Computed values

Task: estimate the r2SCAN+SOC result for BaHAt (#129).
Answer: mh* (harmonic average over directions) 0.520 m0

Task: estimate the GGA-PBEsol result for Si substituting for C (site 2 of 3) in HfTi3Mo4C8 (P-1) (1 in 24) (remark: doubtful: the cell isn't fully relaxed).
Answer: substitutional energy 2.81 eV